Calculations on Ge₃O₈Zn₂ (space group P4₃32, #212) with r2SCAN for the defects, against the other code's G0W0 band edges yield a p-type limit of EF − EV(G0W0) of 2.92 eV and an n-type Fermi-level limit below the G₀W₀ conduction band edge of -0.14 eV.

Calculations on O₆Ti₂Zr (space group Pbcn, #60) with r2SCAN for the defects, against the other code's G0W0 band edges yield a p-type limit of EF − EV(G0W0) of 1.75 eV and an n-type Fermi-level limit below the G₀W₀ conduction band edge of 0.12 eV.

With r2SCAN for the defects, against the other code's G0W0 band edges, we obtain for barium zincate (BaZnO₂) (space group P3₁21, #152) a p-type limit of EF − EV(G0W0) of 0.92 eV.

Calculations on calcium stannate (CaSnO₃) (space group R3̄, #148) with r2SCAN for the defects, against the other code's G0W0 band edges yield a p-type limit of EF − EV(G0W0) of 2.33 eV and an n-type Fermi-level limit below the G₀W₀ conduction band edge of 0.20 eV.

Calculations on monoclinic silver carbonate with r2SCAN+rVV10 for the defects, against the other code's G0W0 band edges yield a p-type limit of EF − EV(G0W0) of -0.87 eV and an n-type Fermi-level limit below the G₀W₀ conduction band edge of 0.53 eV.